DFT results

AgZn2GaTe4 [I-42m], carriers: electrons by a calculation of masses (PBEsol's bands fitted to HSE06's, with spin-orbit coupling) => least vertical distance from the electrons' band to the next, near its edge, in HSE06 1.04 eV